r2SCAN run on AgGaOS (P3m1, #156), at 7.5 GPa finished: electronic DOS in a window of about ±0.2 eV centered on the Fermi energy = 0.310 states/eV per atom
PBE run on TaNbN (P4/nmm, #129) finished: electronic DOS in a window of about ±0.2 eV centered on the Fermi energy = 0.573 states/eV per atom
vdW-DF-C09 run on AuAg7InSn (Pm) finished: electronic DOS in a window of about ±0.2 eV centered on the Fermi energy = 0.300 states/eV per atom
PBEsol run on WTaS4, two-dimensional structure finished: electronic DOS in a window of about ±0.2 eV centered on the Fermi energy = 0.410 states/eV per atom
LDA run on CoNiO3 (R-3), -3% biaxial strain in the (0001) plane finished: electronic DOS in a window of about ±0.2 eV centered on the Fermi energy = 0.453 states/eV per atom, spin polarisation near the Fermi level = 74.09 %, maximum local spin moment = 0.720 Bohr magnetons
r2SCAN run on Y4AgHg2Cd (R-3m, #166), on the lattice of Y4AgHg2In finished: electronic DOS in a window of about ±0.2 eV centered on the Fermi energy = 0.618 states/eV per atom
PBEsol run on SiTi (I-4m2, #119), on the lattice of SiGa finished: electronic DOS in a window of about ±0.2 eV centered on the Fermi energy = 0.415 states/eV per atom, mean Fermi velocity ⟨vF⟩ = 3.856 10⁵ m/s
PBE run on Zr6Al2CO (C2/m, #12), +2.4% biaxial strain in the (001) plane finished: electronic DOS in a window of about ±0.2 eV centered on the Fermi energy = 0.644 states/eV per atom
r2SCAN run on cubic perovskite monostrontium ruthenate finished: electronic DOS in a window of about ±0.2 eV centered on the Fermi energy = 0.235 states/eV per atom, spin polarisation near the Fermi level = -59.94 %, maximum local spin moment = 1.618 Bohr magnetons; vs experiment: SrRuO3 (perovskite, Pnma): ordered moment = 1.4 μB (for Ru, neutron diffraction)
r2SCAN+rVV10 run on CuCrTe2 (P-4m2, #115), +2% uniaxial strain along [100] finished: electronic DOS in a window of about ±0.2 eV centered on the Fermi energy = 0.450 states/eV per atom, spin polarisation near the Fermi level = 99.28 %, maximum local spin moment = 3.494 Bohr magnetons
AM05 run on breithauptite (nickel monoantimonide) (P63/mmc, #194) finished: electronic DOS in a window of about ±0.2 eV centered on the Fermi energy = 0.546 states/eV per atom, mean Fermi velocity ⟨vF⟩ = 5.930 10⁵ m/s
r2SCAN+rVV10 run on Hf3Ti3C4 (P3m1, #156) (remark: doubtful) finished: electronic DOS in a window of about ±0.2 eV centered on the Fermi energy = 0.279 states/eV per atom